DFT results

Task: estimate the rigid-ion Morse (force field) result for Ba₃CaO₄ in No. 221 (remark: doubtful: the cell and its end members may not have kept one structure).
Answer: energy of mixing from BaO and CaO in the Fm-3m structure 122.3 meV/atom

Task: estimate the rigid-ion Morse (force field) result for BaCaO2 in P4/mmm (remark: doubtful: the cell and its end members may not have kept one structure).
Answer: energy of mixing from BaO and CaO in the Fm-3m structure 187.1 meV/atom